Calculated properties

GaFe3O6 (No. 146), cell parameters taken from InFe3O6; DFT (PBE); magnetization M 0.50 μB per atom
TaAg3 (Pm-3m), +3% uniaxial strain along [111], other dimensions held; DFT (PBE) (remark: doubtful); ΔE vs. the undeformed cell 7.877 meV atom⁻¹
BaHfS3 (P4mm), on the lattice of SrHfS3; DFT (PBEsol); average nearest-neighbor distance 2.640 Å; ⟨dNN⟩ (Ba site, 4-fold coordination) 3.414 Å
TiReSe4 (No. 11); optB88-vdW; average DOS within approximately ±0.4 eV of the Fermi level 0.423 states/eV per atom
GaS, sheet, +1% uniaxial strain in its plane, at right angles to a shortest lattice vector; DFT (PBE); lowest zone-center optical phonon frequency (negative if imaginary) 67.50 cm^-1
thortveitite-type YDS; HSE06@PBE; calculated band gap 6.69 eV
W2SeTe3, free-standing 2D crystal, εyy = +3%, other strain components zero, y in-plane and ⊥ shortest lattice vector; DFT (PBEsol); calculated lowest direct bandgap 1.007 eV
Ti2AlC MAX phase (No. 194); r2SCAN meta-GGA; average DOS within approximately ±0.2 eV of the Fermi level 0.321 states/eV per atom
sodium lanthanum titanate (NaLaTi2O6) (No. 123), cell parameters taken from NaLaHf2O6; DFT (PBEsol); average nearest-neighbor distance 2.198 Å; ⟨dNN⟩ (Ti site, 6-fold coordination) 2.050 Å
Ta2Nb4C3 (No. 164), +1.5% strain along [1-100], no Poisson relaxation; rev-vdW-DF2; ΔE vs. the undeformed cell 4.272 meV atom⁻¹; uniaxial stress (+ tensile, − compressive) 6.176 GPa
Nb6CN2 (No. 149); vdW-DF-cx; average DOS within approximately ±0.2 eV of the Fermi level 0.338 states/eV per atom
SnZrGe2Se8 (No. 25); optB88-vdW; average DOS within approximately ±0.4 eV of the Fermi level 0.467 states/eV per atom